Calculated properties

Crystal; System; Theory; Remark; Areal density of contacts between gallium in the film and gold in the electrode [per nm²]; Minimum Ga(film)–Au(electrode) interatomic distance d_min [Å]; Average Ga–Au contact length (Ga in the film, Au in the electrode) [Å]; Areal density of contacts between scandium in the film and gold in the electrode [per nm²]; Minimum Sc(film)–Au(electrode) interatomic distance d_min [Å]; Average Sc–Au contact length (Sc in the film, Au in the electrode) [Å]
Au(111)/wz-Ga₀.₆₇Sc₀.₃₃N(0001)/Au(111) heterostructure under short-circuit conditions; 8 cation planes thick, ordered alloy with zigzag chains of the minority cation, fcc Au strained to the film, abrupt single-domain model, at the interface the polarization points toward; r²SCAN+rVV10; not checked against measurements; 14.1; 2.54; 2.83; 10.6; 2.89; 2.97